hexagonal MnNiGa (P6_3/mmc)
functional: r2SCAN
crystallographic density Dx: 7.82 g/cc
cohesive energy: 3.94 eV per atom
DOS at EF: 0.392 per eV per atom

Heusler HoCu2In, compare: mixture
functional: BEEF-vdW
formation energy calculated with the BEEF-vdW functional: -0.340 eV per atom
formation energy uncertainty from the BEEF-vdW ensemble: 0.034 eV per atom
uncertainty in the energy above the competing-phase mixture: 28 meV/atom
ensemble fraction with E < E(competing-phase mixture): 47 %

thallium fluoride-II
functional: r2SCAN
total magnetic moment per atom: 0.00 μ_B/atom

LiZn2Al (P-3m1)
functional: r2SCAN
average volume per atom: 14.9 Å3/atom

Rb2K(TeO3)F (Cm)
functional: LDA
crystallographic density Dx: 4.29 g/cc

Li3Sr2Cu2N3 (Cmmm)
functional: r2SCAN
formation energy per atom: -0.49 eV per atom

LiCa3SnSb (Pmc21)
functional: r2SCAN
computed VBM–CBM gap: 0.54 eV

CdMo6Se8 (R-3)
functional: r2SCAN, from the optical spectrum
conduction-electron plasma energy: 1.32 eV